First-principles data

Compound & Theory & Remark & Result \\
\hline
NaInS2(10-14) [R-3m] deposited on KLuS2(10-11) [R-3m] & r²SCAN+rVV10 & - & work of separation 0.359 J/m²; shortest distance across 2.59 Å; interface dipole 0.717 eV \\
InGa3N4(010) [Cm] [wurtzite (11-20)] deposited on ZnAl2Se4(100) [I-4] & r²SCAN+rVV10 & - & work of separation 0.394 J/m²; shortest distance across 2.76 Å; interface dipole 0.955 eV \\
Pm(0001) [P6_3/mmc] deposited on Li2O(111) [Fm-3m] & r²SCAN+rVV10 & this method failed a lab check: work of separation & work of separation 0.440 J/m² \\
F-43m ZnS(100) on Cmc21 Bi2GeO5(100) & r²SCAN+rVV10 & - & work of separation 1.48 J/m²; shortest distance across 1.98 Å; interface dipole 1.76 eV \\
Cmcm Sr2Ta2O7(010) on Pm-3m SrTiO3(100), fit 2 & r²SCAN+rVV10 & - & work of separation 1.43 J/m²; shortest distance across 2.10 Å; interface dipole -0.385 eV \\
NbC(100) [Fm-3m] deposited on Cu2SnTe3(010) [Imm2] & r²SCAN+rVV10 & - & work of separation 0.756 J/m²; shortest distance across 1.91 Å; contact potential -0.898 eV \\
BeTe(110) [F-43m] deposited on AlInN2(010) [Pmc2_1] [wurtzite (10-10)], lattice match 3 & r²SCAN+rVV10 & - & work of separation 1.89 J/m²; shortest distance across 1.61 Å; interface dipole 0.781 eV \\
SrNbO3(010) [Pnma] deposited on PtTe(0001) [R-3m] & r²SCAN+rVV10 & - & work of separation 1.30 J/m²; shortest distance across 3.26 Å; contact potential -2.55 eV \\
Cu(001) on Al-ended V2AlC(0001) (211 MAX structure) & r²SCAN+rVV10 & - & work of separation 3.70 J/m²; work of adhesion (at most twice the metal's surface energy) 3.70 J/m²; contact angle 33.7 degrees; spacing 1.98 Å \\
Fm-3m CsF(110) on R3m CsGeI3(11-20) & r²SCAN+rVV10 & - & work of separation 0.172 J/m²; shortest distance across 3.08 Å; interface dipole -0.549 eV \\
Cr3C2(001) [Pnma] deposited on B6O(10-11) [R-3m] & r²SCAN+rVV10 & this method failed a lab check: work of separation & work of separation 3.80 J/m² \\
NaF(100) [Fm-3m] deposited on Sc2O3(100) [Ia-3] & r²SCAN+rVV10 & - & work of separation 1.04 J/m²; shortest distance across 2.00 Å; interface dipole -0.348 eV \\
Fm-3m NaF(100) on F-43m CdSe(110), fit 3 & r²SCAN+rVV10 & - & work of separation 0.212 J/m²; shortest distance across 2.38 Å; interface dipole -1.67 eV \\
Sr2SnS4(010) [Ama2] deposited on CdS(11-20) [P6_3mc] & r²SCAN+rVV10 & - & work of separation 0.511 J/m²; shortest distance across 2.59 Å; interface dipole -1.44 eV \\
WB(001) [I4_1/amd] deposited on TiN(100) [Fm-3m] & r²SCAN+rVV10 & - & work of separation 3.37 J/m²; shortest distance across 2.15 Å; contact potential 1.90 eV \\
WS2(0001) [P6_3/mmc] deposited on B6O(0001) [R-3m] & r²SCAN+rVV10 & - & work of separation 0.404 J/m²; shortest distance across 2.43 Å; interface dipole -0.0460 eV \\